Calculated properties

Formula & Space group & Method & Volume per atom [Å³ per atom] \\
\hline
LaIrGa6 & P4/mmm & r2SCAN & 19 \\
Na5PuO5 & C2/m & r²SCAN+U & 14 \\
K3CaPu2O9 & Cm & r²SCAN+U & 15 \\
La3Ge2Si4 & C2/m & r2SCAN & 23 \\
TlCrBr4 & C2/c & r²SCAN+U+rVV10 & 31 \\
K2Pu3S6 & C2/m & r²SCAN+rVV10 & 29 \\
Ta2SiC & P6_3/mmc & r2SCAN & 14 \\
AcCuS2 & P2_1/c & r2SCAN & 24 \\